Compound; Symmetry; System; lab value; Method; Remark; Result
ordered W0.5Mo0.5Si2; C2/m; (100)-oriented surface, 11.7 Å thick layer; -; revPBE; doubtful: it includes the strain energy of another functional's geometry; surface energy 2.44 J/m2
In2GaAsP2; Cc; -; -; r²SCAN; -; effective mass of electrons 0.07 m_e
L12 Ni3Pt; -; (111)-oriented surface, 8.4 Å thick layer; -; revPBE; -; magnetization M 0.67 Bohr magnetons per atom
ordered Hf0.5Zr0.5Cl4; P2; -; -; LDA; -; cell volume per atom 24.3 Å3/atom
CuPt-ordered In0.5Ga0.5Sb; R3m; (11-20)-oriented surface, 8.9 Å thick layer; -; LDA; -; surface energy 0.54 J/m2
rock-salt ZrN; Fm-3m; (001) surface, 11.4 Å film; ZrN (Fm-3m): work function = 3.9 eV; LDA; -; E_vac − E_F 2.71 eV
CaMgF4; Cmmm; Li_Mg defect, 1 out of 4; -; PBE; -; "lattice parameter a 6.857 Å; lattice parameter b 7.175 Å; c 3.448 Å; average bond length at the dopant site (6 nearest neighbors) 2.340 Å; relative change in mean atomic volume 2.426 %"
TiMoN2; P-6m2; -; -; LDA; -; "mean density of states in a window of roughly ±0.2 eV centred on E_F 0.353 states/eV per atom; avg. Fermi velocity v_F 2.041 10⁵ m/s"
Pd5InP; P4/mmm; Se_P defect, 1 out of 4; -; r²SCAN; -; substitution energy E_sub 1.46 eV
cubic BaCl2; Fm-3m; -; "a = 7.311 Å (fluorite); BaCl2 (Pnma): density = 3.9 g/cm³ (298 K)"; PBEsol; -; "lattice parameter a 7.223 Å; ρ 3.670 g/cc; mean NN distance 3.128 Å; mean nearest-neighbour (NN) distance of barium for a coordination number of 8 3.128 Å"
CrMnAlSb; P2_1; (001)-oriented surface, 9.9 Å thick layer; -; PBE; -; magnetization M 1.21 Bohr magnetons per atom
anhydrous lithium hydroxide; -; sheet; -; r²SCAN; -; ionization potential (IP) 5.45 eV
Ge4H; -; sheet, with Cl for the outermost H; -; LDA; -; E_vac − E_F 5.69 eV
Ti2Mo5; Fmmm; Ta_Mo defect (next to 6 Mo and 2 Ti), 20% Ta-doped; -; r²SCAN; -; mean density of states in a window of roughly ±0.4 eV centred on E_F 0.900 states/eV per atom
ZrCuSi2; P4/nmm; Ge_Si defect (8-fold site), 1 out of 16; -; PBE; -; mean density of states in a window of roughly ±0.4 eV centred on E_F 0.344 states/eV per atom
BaSrZr2O6; Cmcm; -; -; r²SCAN; -; cell volume per atom 14.4 Å3/atom